Simulation summary

Crystal & Case & Method & Remark & ΔEB(Al 2p3/2) relative to the substrate line [eV] \\
\hline
bare a-Al₂O₃ & surface Al atom (bonded to 3 O, and to Cl of the adsorbate; 0.2 Å below the adsorbate-free surface's top heavy atom) beside intact adsorbed AlMe2Cl, at a coverage of 0.90/nm² & PBEsol ΔSCF on r2SCAN+rVV10 geometries & its lab check passed, but had no case like this; one small patch, and a learned potential made the glass; at best metastable, as a reacted form is lower & 0.05 \\